Computed values

Zn3CdS4 (I-42m), temperature: 300 / Boltzmann equation in PET-MAD, on a structure that the potential relaxed and DFT didn't / mean LTC at room temperature (phonon Boltzmann equation, machine-learned force field) 12.33 W m-1 K-1 / κ_L along the highest-κ_L direction (BTE, MLIP, 300 K) 12.93 W m-1 K-1 / LTC in the most thermally resistive direction at room temperature from the phonon Boltzmann equation with MLIP force constants 11.13 W m-1 K-1 / max/min LTC anisotropy at room temperature (MLIP-BTE) 1.16 / average isotopically pure lattice thermal conductivity at room temperature (BTE, machine-learning potential) 13.08 W m-1 K-1 / mode-averaged relative phonon linewidth ⟨Γ/ω⟩ (MLFF + BTE, 300 K) 1.49 %